When In<sub>3</sub>Al<sub>3</sub>As<sub>4</sub>P<sub>2</sub> (space group Cm) (at 1.5 GPa) is calculated with DFT-PBEsol, the electron effective mass is 0.11 electron masses.
We ran HSE06+D3(BJ) on CH<sub>7</sub>N<sub>7</sub>O<sub>4</sub> (space group Pc) (-1% (001) biaxial strain) (remark: doubtful: the cell isn't fully relaxed) and found that its electron effective mass is 6.16 electron masses.
We ran TASK on Sr<sub>4</sub>PbSe<sub>5</sub> (space group I4/mmm) and found that its electron effective mass is 0.23 electron masses.
When C<sub>7</sub>H<sub>6</sub>FN<sub>3</sub>O<sub>4</sub>S<sub>2</sub> (space group P1) (+2.4% (001) biaxial strain) is calculated with optB88-vdW (remark: doubtful), the electron effective mass is 8.79 electron masses.